formula & symmetry & case & observed & theory & remark & surface energy [J/m2] \\
\hline
beta-silicon nitride & P6_3/m & (0001) surface, film 7.3 angstroms in thickness & Si3N4 (phase not stated): mean surface energy = 1.8 J/m² (powder, clean, not oxidised) & PBE+D3 & doubtful: it includes the strain energy of another functional's geometry & 3.06 \\